Calculated properties

According to r2SCAN, of the electrons alone, at long wavelengths, LiBF4 (space group Cmcm) has a refractive index of 1.365 and a birefringence of 0.002.

At the r²SCAN level, Co3GeSi2 (space group P3) shows an energy of formation of -0.30 eV per atom.